formula  symmetry  method  bulk modulus B [GPa]
W2RuCu  P4/mmm  PET-OMat-S (machine-learned potential)  241